First-principles data

[DD-PBE0 on HSE06 geometries] monoclinic HfO2 (P21/c), interstitial Ti, charge +3, spin 1/2, about C1 symmetry: net spin on all the Hf atoms = 0.11 electrons, net spin on all the O atoms = 0.15 electrons, net spin on all the Ti atoms = 0.74 electrons
[HSE06] fluorite ceria, substitutional Y impurity at the Ce site (YCe): distance from the Y atom to its nearest neighbour, O (charge +3) = 2.19 Å, displacement of the Y atom from the lattice site (charge +3) = 0.42 Å, distance from the Y atom to its nearest neighbour, O (charge +2) = 2.19 Å, displacement of the Y atom from the lattice site (charge +2) = 0.37 Å, distance from the Y atom to its nearest neighbour, O (charge +1) = 2.24 Å, displacement of the Y atom from the lattice site (charge +1) = 0.28 Å
[HSE06 on r2SCAN geometries] amorphous InGaZnO4, O atom (neighbours Ga at 1.81 Å (which has 4 O), Zn at 1.86 Å (3 O), Zn at 2.03 Å (4 O); 3.14 Å from the defect) at an O vacancy (charge 0; the missing O was bonded to 1 In, 1 Ga and 1 Zn; nearest metals In at 1.6 Å, Ga at 1.7 Å, Zn at 2.2 Å, Zn at 3.0 Å and Ga at 3.6 Å) (remark: such values missed their lab check; a learned potential made the glass): quadrupole coupling C_Q of ¹⁷O = 4.68 MHz, field-gradient asymmetry η = 0.64
[PBEsol ΔSCF on r2SCAN+rVV10 geometries] gaseous bis(diethylamino)silane (SiH2(NEt2)2), C atom (bonded to 2 H, N and C; one of 4 alike), isolated gas-phase molecule: core-level C 1s binding energy (from the vacuum level, calibrated to one measured line) = 291.16 eV, core-level C 1s binding-energy shift (relative to C bonded to 4 H in gaseous CH4) = 0.32 eV
[r2SCAN+rVV10] Mo(110) (clean surface), surface Mo atom (bonded to 10 Mo, and to As of the adsorbate; level with the adsorbate-free surface's top heavy atom; one of 2 alike) beside reacted AsH3 (split into As (on Mo) and 3 × H (on Mo)), adsorbed at a surface density of 0.89 × 10¹⁴ per cm² (remark: other products may be lower): shortest bond length Mo-Mo = 2.66 Å, longest bond length Mo-Mo = 3.28 Å, bond length Mo-As (to the adsorbate) = 2.49 Å
[PBEsol on r2SCAN+rVV10 geometries] w-Al0.67Sc0.33N(0001) capacitor (Pt(001) electrodes, shorted, V = 0), sharp-interface monodomain model, 8 cation planes, ordered supercell with zigzag minority-cation chains, Pt (fcc, Fm-3m) strained to the film's in-plane cell (remark: the same calculation in HSE06 missed its lab check; the electrode is strained by up to 5.8%): electron barrier (interface that the polarization points away from) = 1.51 eV, electron barrier (interface that the polarization points toward) = 1.70 eV, hole barrier (interface that the polarization points away from) = 1.19 eV, hole barrier (interface that the polarization points toward) = 1.00 eV
[r2SCAN+rVV10] an adatom of Y on free-standing monolayer h-BN (remark: not checked against measurements): formation energy when neutral (from hcp Y) = 3.64 eV
[r2SCAN+rVV10] hydroxylated α-cristobalite SiO2(101) (single silanols, 4.9 OH/nm²), band of the antisymmetric Si-H stretch of SiH2 bonded to I and O (one mode per cell) at the reacting site before the step O-SiH2I* + H2O → O-SiH2(OH)* + HI (earlier: SiH2I2 binds at O-H and loses I as HI), supercell cross-section 1.6 nm² (remark: such values missed their lab check in r2SCAN+rVV10): harmonic wavenumber = 2279 cm-1, anharmonic wavenumber (Morse estimate) = 2201 cm-1, harmonic wavenumber with D in place of H = 1650 cm-1
[r2SCAN] amorphous In-Ga-Zn oxide (In:Ga:Zn = 2:1:2), O atom (bonded to 1 In, 1 Ga and 1 Zn; 2.68 Å from the defect) at interstitial H (charge -1; as H on metal; nearest metals In at 1.8 Å, In at 2.0 Å, In at 3.0 Å, Ga at 3.0 Å and Zn at 3.2 Å) (remark: such values missed their lab check; a learned potential made the glass; usually not the lowest form at this charge): quadrupole coupling C_Q of ¹⁷O = -5.52 MHz, field-gradient asymmetry η = 0.76
[r2SCAN ΔSCF] beta-Si3N4 (P63/m), vacancy of N next to interstitial H, charge +2, on the N site with 3 Si at 1.73 Å, atom: Si with 3 N at 1.66 Å, 2.4 Å from the defect (remark: such values missed their lab check; the frozen core may make Si's shifts 10 to 20% too large): core-level Si 2p binding-energy shift (relative to the perfect crystal) = 1.73 eV, initial-state part of the Si 2p shift (relative to the perfect crystal) = 1.85 eV, final-state (screening) part of the Si 2p shift (relative to the perfect crystal) = -0.12 eV
[ωB97M-V/SMD//B3LYP-D4 with 12 explicit outer waters] the aqueous equilibrium [SbF(OH)5]⁻ + HF ⇌ [SbF2(OH)4]⁻ + H2O (remark: not checked against measurements, and ωB97M-V/SMD's mean absolute error on binding constants is 1.8 log units): log10 of the equilibrium constant at 25 °C = 4.9, standard Gibbs energy of reaction at 25 °C = -27.8 kJ/mol
[B3LYP-D4/C-PCM] TS1 for Si–O bond cleavage in SiF3-OSiH3 (SiO2 cluster model) by aqueous H2F3⁻, 3 further explicit waters, etchant at 1 mol/L, associative path; at this point: Si-F forms: Si-O distance (bond to the leaving group) = 1.593 Å, magnitude of the imaginary frequency = 47 cm-1, Si-F distance (forming bond) = 2.355 Å, angle between the forming bond and the bond to the leaving group = 82 degrees